Simulation summary

When NbSe (P63/mmc) is calculated with DFT (PBEsol), the elastic tensor component C13 is 138.9 GPa, the elastic tensor component C33 is 298.4 GPa, the elastic tensor component C44 is 155.9 GPa, the Poisson's ratio from the Hill-averaged bulk and shear moduli is 0.282, the polycrystalline longitudinal sound velocity is 5.811 km s⁻¹ and the transverse sound velocity v_t of the polycrystalline aggregate is 3.204 km s⁻¹. When CsNa2Cl3 (P-3m1) is calculated with DFT-LDA, the elastic tensor component C13 is 22.33 GPa, the elastic tensor component C33 is 45.35 GPa, the elastic tensor component C44 is 21.44 GPa, the Poisson's ratio from the Hill-averaged bulk and shear moduli is 0.289, the polycrystalline longitudinal sound velocity is 3.761 km s⁻¹ and the transverse sound velocity v_t of the polycrystalline aggregate is 2.050 km s⁻¹. We ran DFT (PBEsol) on Sr2IrH5 (I4mm) and found that its elastic tensor component C13 is 24.74 GPa, its elastic tensor component C33 is 93.85 GPa, its elastic tensor component C44 is 26.65 GPa, its Poisson's ratio from the Hill-averaged bulk and shear moduli is 0.239, its polycrystalline longitudinal sound velocity is 3.864 km s⁻¹ and its transverse sound velocity v_t of the polycrystalline aggregate is 2.263 km s⁻¹. When Mo2RhCo (P4/mmm) is calculated with HSE06 hybrid DFT, the elastic tensor component C13 is 176.6 GPa, the elastic tensor component C33 is 530.6 GPa, the elastic tensor component C44 is 189.9 GPa, the Poisson's ratio from the Hill-averaged bulk and shear moduli is 0.266, the polycrystalline longitudinal sound velocity is 6.875 km s⁻¹ and the transverse sound velocity v_t of the polycrystalline aggregate is 3.884 km s⁻¹. When TiNiAgAl (F-43m) is calculated with HSE06 hybrid DFT, the elastic tensor component C13 is 130.9 GPa, the elastic tensor component C33 is 148.3 GPa, the elastic tensor component C44 is 75.62 GPa and the Poisson's ratio from the Hill-averaged bulk and shear moduli is 0.385. When CsRbRhCl4Br2 (I-4m2) is calculated with DFT (PBEsol), the elastic tensor component C13 is 10.47 GPa, the elastic tensor component C33 is 15.86 GPa, the elastic tensor component C44 is 8.44 GPa, the largest atomic spin magnetic moment is 0.523 μ_B, the Poisson's ratio from the Hill-averaged bulk and shear moduli is 0.301 and the polycrystalline longitudinal sound velocity is 2.294 km s⁻¹. When UPSe (P4/nmm) is calculated with DFT (PBEsol), the elastic tensor component C13 is 71.48 GPa, the elastic tensor component C33 is 122.6 GPa, the elastic tensor component C44 is 40.69 GPa, the largest atomic spin magnetic moment is 1.820 μ_B, the Poisson's ratio from the Hill-averaged bulk and shear moduli is 0.301 and the polycrystalline longitudinal sound velocity is 4.102 km s⁻¹. Experimentally, UPSe (P4/nmm) has an ordered moment of 1.4 μB (ZrSiS type, for U). When MgSc2Se4 (I-4) is calculated with DFT (PBEsol), the elastic tensor component C13 is 19.60 GPa, the elastic tensor component C33 is 29.75 GPa, the elastic tensor component C44 is 11.52 GPa, the Poisson's ratio from the Hill-averaged bulk and shear moduli is 0.344, the polycrystalline longitudinal sound velocity is 3.021 km s⁻¹ and the transverse sound velocity v_t of the polycrystalline aggregate is 1.472 km s⁻¹. We ran DFT-LDA on Ta2FeZn (P4/mmm) and found that its elastic tensor component C13 is 174.2 GPa, its elastic tensor component C33 is 292.1 GPa, its elastic tensor component C44 is 119.8 GPa, its Poisson's ratio from the Hill-averaged bulk and shear moduli is 0.324, its polycrystalline longitudinal sound velocity is 4.947 km s⁻¹ and its transverse sound velocity v_t of the polycrystalline aggregate is 2.523 km s⁻¹. When La2S2Se (R-3m) is calculated with rev-vdW-DF2, the elastic tensor component C13 is 14.19 GPa, the elastic tensor component C33 is 26.32 GPa, the elastic tensor component C44 is 2.27 GPa and the Poisson's ratio from the Hill-averaged bulk and shear moduli is 0.357. When Li6MoO6 (R-3) is calculated with HSE06 hybrid DFT, the elastic tensor component C13 is 30.03 GPa, the elastic tensor component C33 is 115.9 GPa, the elastic tensor component C44 is 55.52 GPa, the Poisson's ratio from the Hill-averaged bulk and shear moduli is 0.247, the polycrystalline longitudinal sound velocity is 6.269 km s⁻¹ and the transverse sound velocity v_t of the polycrystalline aggregate is 3.633 km s⁻¹. When niobium monotelluride (P6_3/mmc) is calculated with AM05, the elastic tensor component C13 is 124.3 GPa, the elastic tensor component C33 is 236.4 GPa, the elastic tensor component C44 is 133.5 GPa, the Poisson's ratio from the Hill-averaged bulk and shear moduli is 0.285, the polycrystalline longitudinal sound velocity is 5.014 km s⁻¹ and the transverse sound velocity v_t of the polycrystalline aggregate is 2.749 km s⁻¹.